Relaxed structures from a DFT study of Nb on Pd's site in free-standing monolayer PdSe2 (pentagonal)

They can include metastable forms and reference structures, such as a clean host or a free molecule. Learned potentials proposed many of the starting structures, and made any amorphous part.

A slab (NbPd23Se48, charge +1), relaxed in HSE06:
72
Lattice="17.0428 11.6918 0 -17.0428 11.6918 0 0 0 17" pbc="T T F"
Se -13.038 13.367 6.944
Se -14.134 10.028 7.778
Se 2.681 4.448 8.038
Se 4.35 7.309 8.08
Se -8.539 15.978 8.06
Se 10.104 7.258 8.168
Se -2.869 15.979 8.22
Se 2.861 15.961 8.207
Se 4.553 18.894 8.178
Se -1.237 18.957 8.175
Se 2.796 10.189 8.308
Se 8.545 10.193 8.266
Se 14.266 10.192 8.259
Se 4.447 13.075 8.303
Se -1.099 1.431 8.368
Se -7.077 13.012 8.397
Se -1.3 13.065 8.36
Se 10.156 13.122 8.406
Pd 4.913 3.612 8.47
Se -1.253 7.233 8.533
Se -8.609 10.13 8.544
Se -2.881 10.14 8.487
Se 8.559 16.036 8.539
Se -2.745 4.316 8.594
Se -6.937 7.227 8.603
Pd 7.857 6.519 8.789
Nb -13.866 12.35 8.828
Pd 2.274 18.228 8.825
Pd 5.049 9.472 8.943
Pd -3.458 18.234 8.91
Pd -0.526 21.18 8.882
Pd 2.2 6.61 8.993
Pd -12.063 9.482 8.965
Pd 10.769 9.47 8.963
Pd 2.209 12.418 9.047
Pd -6.379 15.293 8.951
Pd -0.641 15.324 8.977
Pd -9.337 12.402 9.089
Pd -3.531 12.4 9.121
Pd 7.919 12.391 9.093
Pd 13.699 12.381 9.117
Pd 5.059 15.306 9.052
Pd -0.494 3.609 9.21
Pd -0.632 9.487 9.196
Pd -3.449 6.542 9.318
Pd -9.183 6.557 9.276
Pd -6.362 9.472 9.291
Pd 10.785 15.313 9.253
Se 5.599 5.77 9.376
Se -16.648 11.683 9.536
Se -9.963 14.681 9.451
Se 1.712 20.499 9.459
Se 1.881 2.89 9.631
Se 7.266 8.726 9.629
Se -5.701 17.538 9.61
Se 0.052 17.576 9.602
Se -4.147 14.662 9.734
Se 1.588 14.664 9.731
Se -4.047 20.457 9.673
Se 1.627 8.82 9.849
Se -0.006 11.743 9.842
Se 5.681 11.672 9.762
Se 11.442 11.668 9.768
Se 5.602 17.55 9.828
Se 0.079 5.868 9.949
Se -5.761 11.741 9.913
Se 7.248 14.597 9.89
Se -4.024 2.876 9.967
Se -9.925 8.796 9.979
Se -4.117 8.791 9.993
Se -11.712 11.772 9.955
Se -5.668 5.838 10.056

A slab (NbPd23Se48, net moment 1 μB), relaxed in HSE06:
72
Lattice="17.0428 11.6918 0 -17.0428 11.6918 0 0 0 17" pbc="T T F"
Se -12.82 13.433 7.008
Se -14.134 10.021 7.772
Se 2.694 4.471 7.858
Se 4.39 7.336 8.032
Se -8.54 16 8.085
Se 10.113 7.263 8.17
Se -2.875 15.985 8.237
Se 2.851 15.96 8.206
Se -1.245 18.947 8.188
Se 4.519 18.877 8.16
Se -1.126 1.401 8.308
Pd 4.942 3.716 8.334
Se 2.796 10.202 8.254
Se 8.544 10.2 8.251
Se 14.259 10.191 8.251
Se -1.307 13.071 8.338
Se 4.44 13.081 8.282
Se -1.265 7.241 8.429
Se -2.89 10.15 8.432
Se -7.086 13.037 8.376
Se 10.151 13.118 8.379
Se -2.767 4.32 8.496
Se -8.611 10.126 8.52
Se 8.552 16.031 8.489
Se -6.947 7.234 8.558
Pd 7.864 6.546 8.808
Nb -13.857 12.307 8.797
Pd 2.254 18.217 8.842
Pd 2.211 6.616 8.865
Pd -12.048 9.448 8.941
Pd 5.043 9.498 8.909
Pd -3.466 18.236 8.928
Pd -0.54 21.172 8.884
Pd 10.764 9.477 8.96
Pd 2.203 12.418 9.018
Pd -6.383 15.305 8.969
Pd -0.647 15.321 8.982
Pd 5.053 15.304 9.033
Pd -0.506 3.604 9.071
Pd -0.638 9.484 9.121
Pd -9.345 12.396 9.053
Pd -3.536 12.401 9.095
Pd 7.915 12.399 9.07
Pd 13.679 12.387 9.081
Pd -9.185 6.549 9.232
Pd -3.453 6.545 9.234
Pd 10.779 15.315 9.202
Pd -6.364 9.474 9.251
Se 5.603 5.827 9.392
Se -10.019 14.668 9.387
Se 1.863 2.924 9.46
Se -16.704 11.681 9.534
Se 1.703 20.492 9.468
Se 7.252 8.749 9.616
Se -5.708 17.549 9.632
Se 0.035 17.568 9.624
Se 5.677 11.688 9.746
Se -4.152 14.654 9.738
Se 1.582 14.656 9.726
Se -4.054 20.466 9.674
Se 0.095 5.85 9.794
Se 1.62 8.807 9.764
Se -0.009 11.728 9.798
Se 11.431 11.677 9.759
Se 5.6 17.545 9.797
Se -4.024 2.893 9.904
Se -9.916 8.776 9.949
Se -4.114 8.789 9.936
Se -11.659 11.707 9.926
Se -5.769 11.743 9.875
Se 7.249 14.603 9.857
Se -5.664 5.84 9.992

A slab (NbPd23Se48, net moment 1 μB), relaxed in HSE06:
72
Lattice="17.0428 11.6918 0 -17.0428 11.6918 0 0 0 17" pbc="T T F"
Se -12.823 13.424 7.018
Se -14.148 10.014 7.813
Se 2.695 4.467 7.856
Se 4.393 7.334 8.034
Se -8.538 15.999 8.113
Se 10.116 7.259 8.216
Se 2.844 15.961 8.248
Se 4.508 18.871 8.192
Se -1.127 1.389 8.33
Pd 4.939 3.709 8.345
Se 2.797 10.204 8.256
Se 8.547 10.193 8.28
Se 14.259 10.181 8.305
Se 4.438 13.081 8.303
Se -2.876 15.988 8.293
Se -1.247 18.943 8.259
Se -1.268 7.24 8.409
Se -2.893 10.154 8.425
Se -7.087 13.039 8.392
Se -1.309 13.077 8.363
Se 10.151 13.11 8.398
Se -2.771 4.313 8.488
Se -6.952 7.23 8.547
Se -8.614 10.126 8.521
Se 8.549 16.025 8.493
Pd 7.862 6.543 8.836
Nb -13.86 12.31 8.814
Pd 2.209 6.615 8.855
Pd 5.041 9.495 8.918
Pd 2.251 18.214 8.897
Pd -0.54 21.169 8.948
Pd -12.05 9.443 8.962
Pd 10.763 9.474 9.007
Pd 2.201 12.414 9.035
Pd -6.386 15.301 9.006
Pd -0.649 15.319 9.033
Pd -3.468 18.234 8.995
Pd -0.508 3.602 9.066
Pd -0.641 9.481 9.109
Pd -9.345 12.393 9.064
Pd -3.538 12.399 9.11
Pd 7.914 12.395 9.088
Pd 13.678 12.385 9.112
Pd 5.052 15.301 9.06
Pd -9.186 6.545 9.234
Pd -3.455 6.543 9.214
Pd -6.365 9.47 9.241
Pd 10.778 15.312 9.205
Se 5.596 5.823 9.4
Se -10.025 14.664 9.406
Se 1.86 2.931 9.465
Se 1.706 20.491 9.525
Se 7.246 8.746 9.639
Se -16.702 11.685 9.571
Se -5.715 17.543 9.684
Se 0.036 17.561 9.69
Se -4.059 20.466 9.735
Se 0.09 5.851 9.777
Se 1.615 8.803 9.755
Se -0.012 11.717 9.808
Se 5.675 11.684 9.762
Se 11.428 11.68 9.793
Se -4.157 14.644 9.777
Se 1.583 14.645 9.764
Se 5.605 17.541 9.821
Se -4.025 2.899 9.912
Se -4.115 8.784 9.922
Se -11.659 11.706 9.936
Se -5.771 11.733 9.882
Se 7.251 14.601 9.872
Se -5.664 5.841 9.982
Se -9.911 8.772 9.954

A slab (NbPd23Se48, charge -1), relaxed in HSE06:
72
Lattice="17.0428 11.6918 0 -17.0428 11.6918 0 0 0 17" pbc="T T F"
Se -12.291 13.499 6.871
Se 2.826 4.39 7.961
Se -14.112 10.369 8.027
Se 4.435 7.295 8.189
Se -8.495 16.03 8.219
Se 10.111 7.25 8.339
Se -1.242 7.185 8.411
Se -2.854 10.136 8.423
Se 14.142 10.137 8.414
Se 2.799 10.186 8.353
Se 8.49 10.193 8.381
Se -6.976 13.051 8.36
Se -1.27 13.074 8.426
Se 4.399 13.121 8.423
Se -2.852 16.009 8.414
Se 2.803 16.044 8.433
Se -1.285 18.926 8.436
Se 4.348 19.046 8.433
Se -1.239 1.221 8.467
Pd 5.071 3.673 8.528
Se -2.786 4.25 8.496
Se -6.957 7.23 8.502
Se -8.573 10.145 8.504
Se 10.09 13.092 8.465
Se 8.503 16.032 8.495
Nb -13.286 12.488 8.71
Pd 2.241 6.537 8.922
Pd -0.529 3.47 9.006
Pd 7.872 6.549 8.986
Pd 5.028 9.486 9.048
Pd -0.626 9.43 9.138
Pd 10.692 9.466 9.138
Pd -9.195 12.422 9.12
Pd -3.495 12.376 9.138
Pd 2.185 12.402 9.142
Pd -6.338 15.3 9.066
Pd -3.51 18.225 9.149
Pd -3.441 6.502 9.19
Pd -9.202 6.574 9.207
Pd -6.335 9.457 9.202
Pd -12.042 9.606 9.165
Pd 7.857 12.41 9.166
Pd 13.534 12.359 9.177
Pd -0.643 15.316 9.171
Pd 10.734 15.314 9.209
Pd 5.019 15.354 9.16
Pd 2.157 18.282 9.186
Pd -0.699 21.142 9.227
Se 1.861 2.669 9.315
Se 5.625 5.816 9.603
Se -9.88 14.675 9.58
Se 0.104 5.724 9.724
Se 1.609 8.732 9.802
Se 7.232 8.754 9.784
Se -4.127 14.611 9.848
Se -5.745 17.526 9.829
Se 1.555 20.53 9.848
Se -4.083 2.895 9.938
Se -5.671 5.84 9.939
Se -4.096 8.749 9.888
Se -5.727 11.71 9.871
Se -0.022 11.67 9.873
Se 5.633 11.699 9.867
Se 11.312 11.68 9.926
Se 1.58 14.634 9.901
Se 7.229 14.638 9.925
Se -0.043 17.558 9.913
Se 5.599 17.61 9.874
Se -4.141 20.456 9.889
Se -9.864 8.805 9.963
Se 16.935 11.647 10.088
Se -11.382 11.796 10.129

A slab (NbPd23Se48, charge -1), relaxed in HSE06:
72
Lattice="17.0428 11.6918 0 -17.0428 11.6918 0 0 0 17" pbc="T T F"
Se -12.288 13.502 6.872
Se 2.834 4.392 7.975
Se -14.101 10.369 8.036
Se 4.444 7.297 8.197
Se -8.482 16.033 8.21
Se 10.123 7.254 8.331
Se -1.228 7.186 8.43
Se -2.839 10.136 8.435
Se 14.157 10.142 8.417
Se 2.811 10.188 8.364
Se 8.502 10.197 8.38
Se -6.961 13.052 8.355
Se -1.255 13.074 8.431
Se 4.411 13.124 8.43
Se -2.835 16.011 8.41
Se 2.816 16.048 8.441
Se -1.268 18.93 8.435
Se 4.36 19.049 8.441
Se -1.224 1.225 8.481
Pd 5.082 3.675 8.531
Se -2.772 4.253 8.512
Se -6.942 7.231 8.512
Se -8.558 10.145 8.506
Se 10.103 13.097 8.47
Se 8.517 16.035 8.503
Nb -13.275 12.489 8.715
Pd 2.253 6.539 8.938
Pd -0.516 3.474 9.025
Pd 7.886 6.551 8.98
Pd 5.041 9.488 9.053
Pd 10.705 9.469 9.133
Pd -9.179 12.423 9.115
Pd -3.481 12.379 9.142
Pd -6.323 15.303 9.056
Pd -3.495 18.228 9.142
Pd -3.428 6.505 9.206
Pd -9.189 6.577 9.215
Pd -0.612 9.433 9.153
Pd -6.321 9.46 9.209
Pd -12.029 9.609 9.171
Pd 2.198 12.405 9.152
Pd 7.87 12.413 9.17
Pd 13.547 12.362 9.185
Pd -0.629 15.318 9.173
Pd 10.746 15.317 9.22
Pd 5.031 15.357 9.166
Pd 2.17 18.285 9.195
Pd -0.685 21.145 9.234
Se 1.872 2.671 9.329
Se 5.641 5.817 9.603
Se -9.864 14.677 9.573
Se 0.117 5.728 9.745
Se 1.623 8.736 9.817
Se 7.247 8.756 9.783
Se -4.114 14.616 9.844
Se -5.731 17.529 9.818
Se -4.072 2.897 9.95
Se -4.083 8.753 9.901
Se -5.714 11.715 9.873
Se -0.009 11.675 9.884
Se 5.647 11.701 9.871
Se 11.323 11.68 9.927
Se 1.593 14.638 9.909
Se 7.242 14.641 9.931
Se -0.032 17.561 9.917
Se 5.612 17.613 9.881
Se -4.129 20.457 9.885
Se 1.566 20.532 9.864
Se -5.659 5.843 9.951
Se -9.85 8.809 9.968
Se 16.944 11.647 10.102
Se -11.364 11.801 10.128

A slab (NbPd23Se48, charge -2, net moment 1 μB), relaxed in HSE06:
72
Lattice="17.0428 11.6918 0 -17.0428 11.6918 0 0 0 17" pbc="T T F"
Se -12.762 13.596 6.817
Se -13.795 10.099 7.176
Se 2.69 4.503 7.763
Se 4.402 7.362 8.065
Se -8.498 16.027 8.072
Pd 4.959 3.795 8.25
Se 10.143 7.257 8.201
Se 8.542 10.219 8.247
Se 14.322 10.153 8.249
Se -1.048 1.321 8.286
Se 10.14 13.122 8.348
Se 4.287 18.936 8.335
Se -2.763 4.311 8.437
Se 2.776 10.224 8.369
Nb -13.775 12.115 8.404
Se -7.026 13.057 8.365
Se 4.381 13.123 8.431
Se -1.26 7.247 8.452
Se -8.627 10.107 8.497
Se -2.876 10.16 8.536
Se -2.83 15.99 8.521
Se 2.775 16.018 8.514
Se 8.528 16.044 8.492
Se -1.208 18.86 8.529
Se -6.985 7.242 8.558
Se -1.29 13.079 8.565
Pd 7.882 6.564 8.806
Pd 2.213 6.612 8.854
Pd -12.103 9.508 8.894
Pd 10.767 9.486 8.948
Pd -9.328 12.397 8.943
Pd -0.492 3.569 8.974
Pd 5.038 9.518 8.956
Pd 13.727 12.361 9.04
Pd -6.375 15.313 9.034
Pd 7.912 12.416 9.078
Pd -3.478 18.233 9.139
Pd -0.539 21.104 9.09
Pd -3.455 6.529 9.212
Pd -9.232 6.567 9.228
Pd -0.636 9.464 9.228
Pd -3.535 12.388 9.238
Pd 2.184 12.411 9.221
Pd 5.021 15.338 9.163
Pd 10.772 15.311 9.161
Se 1.856 2.88 9.275
Pd -6.382 9.467 9.258
Se -10.041 14.658 9.256
Pd -0.641 15.306 9.33
Pd 2.156 18.251 9.299
Se 5.624 5.847 9.407
Se -16.472 11.56 9.378
Se 7.259 8.761 9.61
Se 0.113 5.792 9.74
Se 11.459 11.685 9.703
Se -5.754 17.563 9.741
Se -4.058 20.512 9.705
Se -4.016 2.877 9.831
Se 1.622 8.769 9.838
Se 5.692 11.7 9.803
Se -11.706 11.797 9.75
Se -9.977 8.794 9.925
Se -5.797 11.732 9.904
Se -4.195 14.628 9.91
Se 7.254 14.619 9.881
Se 5.563 17.601 9.854
Se -5.671 5.828 9.953
Se -4.139 8.755 9.962
Se -0.016 11.681 9.99
Se 1.597 14.624 10.031
Se -0.029 17.537 10.089
Se 1.511 20.433 10.183

A slab (NbPd23Se48, charge +1), relaxed in rev-vdW-DF2:
72
Lattice="17.0348 11.7633 0 -17.0348 11.7633 0 0 0 18" pbc="T T F"
Se -12.962 13.453 7.435
Se -14.125 10.129 8.227
Se 2.644 4.466 8.494
Se 4.347 7.353 8.505
Se -8.554 16.068 8.548
Se 10.099 7.304 8.639
Se 2.853 16.072 8.619
Se 4.557 19.04 8.621
Se -1.236 19.086 8.635
Se 2.779 10.254 8.719
Se 8.535 10.259 8.711
Se 14.26 10.267 8.733
Se 4.45 13.163 8.713
Se -2.879 16.088 8.677
Se -1.087 1.442 8.846
Se -1.301 13.153 8.796
Se 10.154 13.209 8.849
Se -2.89 10.206 8.93
Se -7.075 13.096 8.878
Pd 4.888 3.602 8.974
Se -1.246 7.279 8.983
Se -8.621 10.196 9.014
Se 8.546 16.145 8.977
Se -2.747 4.348 9.052
Se -6.939 7.282 9.055
Pd 7.843 6.554 9.281
Nb -13.834 12.427 9.34
Pd 2.273 18.346 9.289
Pd 5.037 9.527 9.395
Pd -0.642 15.42 9.448
Pd -3.458 18.347 9.41
Pd -0.518 21.311 9.383
Pd 2.197 6.646 9.458
Pd 10.76 9.526 9.454
Pd -12.066 9.569 9.463
Pd 2.207 12.494 9.491
Pd -6.386 15.383 9.465
Pd 5.05 15.403 9.499
Pd -9.341 12.474 9.603
Pd -3.531 12.474 9.602
Pd 7.909 12.466 9.559
Pd 13.697 12.459 9.617
Pd -0.488 3.63 9.706
Pd -0.633 9.545 9.665
Pd 10.776 15.407 9.726
Pd -9.193 6.6 9.752
Pd -3.45 6.58 9.798
Pd -6.365 9.53 9.784
Se 5.577 5.799 9.881
Se -9.984 14.751 10.003
Se 1.733 20.62 9.973
Se 7.253 8.773 10.135
Se -16.618 11.748 10.072
Se -5.706 17.64 10.146
Se 0.053 17.677 10.109
Se 1.893 2.899 10.17
Se 5.661 11.736 10.244
Se 1.599 14.749 10.212
Se -4.044 20.577 10.204
Se 1.637 8.87 10.337
Se 11.426 11.735 10.284
Se -0.006 11.811 10.334
Se -4.139 14.743 10.257
Se 5.574 17.651 10.324
Se -5.756 11.803 10.446
Se 7.237 14.68 10.382
Se -4.025 2.891 10.486
Se 0.082 5.898 10.469
Se -9.929 8.84 10.504
Se -4.11 8.838 10.506
Se -11.693 11.832 10.526
Se -5.675 5.866 10.565

A slab (NbPd23Se48, net moment 1 μB), relaxed in rev-vdW-DF2:
72
Lattice="17.0348 11.7633 0 -17.0348 11.7633 0 0 0 18" pbc="T T F"
Se -12.769 13.5 7.469
Se -14.131 10.134 8.213
Se 2.69 4.498 8.331
Se 4.399 7.384 8.494
Se -8.539 16.1 8.593
Se 4.499 19.025 8.649
Se 10.118 7.309 8.681
Se 2.789 10.267 8.716
Se 8.541 10.269 8.746
Se 2.837 16.063 8.683
Se -1.236 19.063 8.729
Se -1.103 1.396 8.821
Se 14.26 10.253 8.778
Se -1.299 13.154 8.828
Se 4.445 13.167 8.756
Se -2.874 16.092 8.755
Pd 4.941 3.712 8.863
Se -1.252 7.28 8.915
Se -2.89 10.213 8.911
Se -7.076 13.12 8.878
Se 10.154 13.203 8.869
Se -2.759 4.342 8.992
Se -6.946 7.285 9.032
Se -8.622 10.198 9.002
Se 8.541 16.139 8.971
Pd 7.859 6.584 9.334
Nb -13.804 12.363 9.266
Pd 2.217 6.648 9.363
Pd 5.041 9.552 9.412
Pd 2.245 18.321 9.387
Pd -12.07 9.548 9.456
Pd 10.761 9.532 9.5
Pd 2.204 12.487 9.526
Pd -6.381 15.393 9.511
Pd -0.642 15.408 9.523
Pd 5.047 15.402 9.535
Pd -3.464 18.344 9.49
Pd -0.53 21.29 9.454
Pd -0.487 3.612 9.589
Pd -0.632 9.533 9.633
Pd -9.341 12.476 9.585
Pd -3.532 12.469 9.616
Pd 7.911 12.476 9.588
Pd 13.684 12.458 9.625
Pd -9.195 6.596 9.733
Pd -3.447 6.578 9.747
Pd 10.775 15.408 9.717
Pd -6.366 9.53 9.763
Se 5.585 5.851 9.925
Se 1.896 2.899 9.973
Se -10.021 14.752 9.969
Se -16.644 11.74 10.094
Se 1.715 20.591 10.059
Se 7.249 8.793 10.17
Se -5.715 17.645 10.214
Se 0.034 17.655 10.221
Se 0.11 5.866 10.341
Se 1.637 8.846 10.293
Se 11.422 11.743 10.322
Se -0.009 11.784 10.345
Se 5.665 11.75 10.286
Se -4.144 14.727 10.306
Se 1.599 14.73 10.279
Se 5.576 17.655 10.331
Se -4.049 20.582 10.263
Se -5.765 11.798 10.434
Se 7.243 14.69 10.401
Se -4.017 2.904 10.462
Se -5.667 5.869 10.531
Se -9.932 8.831 10.482
Se -4.108 8.831 10.474
Se -11.663 11.796 10.495

A slab (NbPd23Se48, charge -1), relaxed in rev-vdW-DF2:
72
Lattice="17.0348 11.7633 0 -17.0348 11.7633 0 0 0 18" pbc="T T F"
Se -12.567 13.559 7.451
Se -14.052 10.2 8.063
Se 2.765 4.508 8.232
Se 4.456 7.402 8.505
Se 2.807 10.279 8.737
Se -8.508 16.115 8.719
Se -1.065 1.318 8.841
Se -1.244 7.283 8.843
Se 10.156 7.301 8.826
Se 8.568 10.266 8.814
Se 4.429 13.188 8.832
Se 4.372 19.04 8.763
Pd 5.001 3.765 8.865
Se -2.748 4.323 8.919
Se -2.876 10.232 8.931
Se 14.315 10.213 8.917
Se 10.168 13.188 8.896
Se 2.796 16.083 8.868
Se -6.957 7.296 8.999
Se -8.629 10.213 9.034
Se -7.059 13.139 8.965
Se -1.287 13.166 8.963
Se -2.841 16.108 8.995
Se 8.54 16.138 8.966
Se -1.203 19.029 9.042
Nb -13.724 12.307 9.123
Pd 2.248 6.64 9.287
Pd 7.88 6.601 9.441
Pd 5.056 9.569 9.444
Pd -0.466 3.583 9.476
Pd -12.106 9.567 9.483
Pd -0.622 9.515 9.627
Pd 10.779 9.536 9.611
Pd -9.33 12.491 9.638
Pd 2.208 12.47 9.617
Pd 7.924 12.482 9.626
Pd 5.042 15.412 9.611
Pd -9.203 6.6 9.71
Pd -3.433 6.566 9.675
Pd 13.714 12.446 9.672
Pd -3.524 12.459 9.714
Pd -6.365 15.394 9.66
Pd 10.784 15.408 9.694
Pd -3.458 18.343 9.74
Pd 2.213 18.313 9.679
Pd -0.507 21.257 9.704
Se 1.915 2.872 9.807
Pd -6.368 9.524 9.766
Pd -0.624 15.39 9.761
Se 5.592 5.885 9.992
Se -10.027 14.759 10.047
Se 0.137 5.831 10.216
Se 7.253 8.815 10.237
Se -16.562 11.722 10.151
Se 1.647 8.81 10.263
Se 5.678 11.762 10.333
Se -3.995 2.918 10.428
Se -4.103 8.803 10.443
Se 0.003 11.735 10.422
Se 11.445 11.762 10.379
Se 7.26 14.702 10.423
Se -5.728 17.641 10.404
Se 5.584 17.672 10.366
Se -4.045 20.606 10.43
Se -5.651 5.873 10.474
Se -9.962 8.824 10.478
Se -11.659 11.802 10.491
Se -5.765 11.772 10.493
Se -4.146 14.695 10.473
Se 1.626 14.684 10.464
Se 0.036 17.611 10.549
Se 1.682 20.544 10.483

A slab (NbPd23Se48, charge -2, net moment 1 μB), relaxed in rev-vdW-DF2:
72
Lattice="17.0348 11.7633 0 -17.0348 11.7633 0 0 0 18" pbc="T T F"
Se -12.661 13.632 7.339
Se -13.852 10.18 7.644
Se 2.71 4.517 8.195
Se 4.428 7.406 8.496
Se -1.024 1.334 8.727
Se 10.155 7.286 8.735
Se 8.559 10.269 8.716
Se -8.499 16.11 8.655
Pd 4.965 3.791 8.796
Se 14.358 10.204 8.763
Se 2.78 10.292 8.792
Se 10.156 13.195 8.779
Se 4.311 19.047 8.796
Se -2.739 4.339 8.863
Se -1.237 7.298 8.891
Nb -13.758 12.175 8.928
Se -7.034 13.137 8.942
Se 4.394 13.205 8.857
Se 8.535 16.139 8.913
Se -6.97 7.3 8.988
Se -8.621 10.204 8.996
Se -2.868 10.233 9.002
Se -2.826 16.087 9.041
Se 2.769 16.127 8.981
Se -1.181 18.987 9.043
Se -1.273 13.169 9.056
Pd 2.231 6.641 9.304
Pd -0.465 3.585 9.437
Pd 7.88 6.596 9.362
Pd -12.134 9.601 9.372
Pd 5.047 9.574 9.423
Pd 10.783 9.534 9.475
Pd 13.752 12.434 9.533
Pd -9.336 12.478 9.548
Pd 7.925 12.481 9.547
Pd -6.367 15.398 9.637
Pd 5.034 15.421 9.635
Pd 10.786 15.395 9.609
Pd -0.496 21.237 9.619
Pd -9.22 6.602 9.689
Pd -3.435 6.56 9.676
Pd -0.619 9.518 9.708
Pd 2.198 12.478 9.697
Pd -3.457 18.342 9.7
Se 1.901 2.871 9.769
Pd -6.37 9.519 9.763
Pd -3.518 12.457 9.776
Pd 2.19 18.367 9.792
Se 5.594 5.879 9.95
Se -16.397 11.644 9.894
Se -10.061 14.739 9.918
Pd -0.623 15.395 9.862
Se 0.137 5.81 10.238
Se 7.262 8.812 10.152
Se 11.473 11.755 10.22
Se -3.987 2.89 10.321
Se 1.653 8.801 10.322
Se 5.694 11.762 10.299
Se -5.737 17.66 10.347
Se -4.033 20.629 10.288
Se -5.66 5.848 10.434
Se -9.997 8.831 10.408
Se -11.737 11.846 10.378
Se 7.274 14.695 10.369
Se 5.573 17.683 10.383
Se -4.116 8.784 10.478
Se 0.005 11.733 10.521
Se -5.776 11.771 10.496
Se -4.169 14.7 10.508
Se 1.624 14.69 10.571
Se 0.006 17.634 10.644
Se 1.613 20.589 10.661
